Computed values

## sigma-Ta2Al (P42/mnm), -1.2% biaxial strain in the (001) plane
EAM (force field) results
average volume per atom: 17.9 Å³/atom

## RhIrSc₃Ge (I4/mmm, no. 139)
PBEsol results
average volume per atom: 17.0 Å³/atom

## Pt₂SnHfS₈ (C2/m, no. 12), ordered C2/m structure with 33% unlike-atom pairs
PBEsol results
average volume per atom: 21.3 Å³/atom

## Ga2SiGeO6 (P31m)
PBEsol results
average volume per atom: 12.1 Å³/atom

## GaRu₃ (Fm3̄m, no. 225)
PET-OMat-S (machine-learned potential) results
average volume per atom: 14.2 Å³/atom

## RhIrMn₃Se₈ (Cm, no. 8), external pressure of 2 GPa
MACE-MPA-0 (machine-learned potential) results
remark: not the ground state
average volume per atom: 21.3 Å³/atom

## Sn₂InNi₄Sb (I4/mmm, no. 139)
r²SCAN results
average volume per atom: 17.7 Å³/atom

## Be₇HgS₆Se₂ (P3m1, no. 156)
PET-OMat-S (machine-learned potential) results
average volume per atom: 16.5 Å³/atom

## MgZn5O6 (C222), -0.8% biaxial strain in the (010) plane
rigid-ion Morse (force field) results
average volume per atom: 11.7 Å³/atom

## CsLaCdS3 (Cmcm)
PBEsol results
average volume per atom: 30.0 Å³/atom

## Rh₆NbHf₃Y₂ (I4mm, no. 107)
PET-OMat-S (machine-learned potential) results
average volume per atom: 18.4 Å³/atom

## Zr₄N₂O₅ (I4cm, no. 108)
HISS results
average volume per atom: 11.8 Å³/atom

## Mg3VRh4 (R-3m)
SevenNet-0 (machine-learned potential) results
average volume per atom: 14.8 Å³/atom

## W6PtRh (P4/mmm), +2% uniaxial strain along [001]
PBEsol results
average volume per atom: 15.4 Å³/atom

## Hg₃Cd₂Se₂TeS₂ (Pm, no. 6)
Stillinger-Weber (force field) results
average volume per atom: 27.8 Å³/atom

## NiPd₃Fe₄ (I4/mmm, no. 139)
EAM (force field) results
average volume per atom: 12.9 Å³/atom